Computed values

When BaGaBi2 (C2/c) is calculated with r²SCAN+rVV10, the C44 is 16.7 GPa, the C55 is 10.0 GPa, the C66 is 16.8 GPa, the C15 is -0.1 GPa, the C25 is 1.1 GPa and the C35 is 2.3 GPa. We ran r²SCAN+rVV10 on orthorhombic Sn2SrSe4 (Cmcm) and found that its orbital-resolved DOS at E_F for Sr 4d (eV⁻¹ per Sr atom) is 0.081, its orbital-resolved DOS at E_F for Sn 5s (eV⁻¹ per Sn atom) is 0.24, its orbital-resolved DOS at E_F for Sn 5p (eV⁻¹ per Sn atom) is 0.052 and its orbital-resolved DOS at E_F for Se 4p (eV⁻¹ per Se atom) is 0.23. We ran DFT-r2SCAN on orthorhombic Sn2InAu (Cmcm) and found that its number of electrons in occupied 5d states per Au atom is 9.6, its occupied Au 5d band centre relative to E_F is -5.28 eV, its number of electrons in occupied 5s states per In atom is 1.5, its occupied In 5s band centre relative to E_F is -4.68 eV, its number of electrons in occupied 5p states per In atom is 1.6 and its occupied In 5p band centre relative to E_F is -3.96 eV. We ran DFT-r2SCAN on tetragonal GaPt4Sr2Sb3 (P-4m2) and found that its magnitude of e²qQ/h at the Ga site is 14.4 MHz and its Ga NQR frequency ν_NQR (highest line) is 7.20 MHz.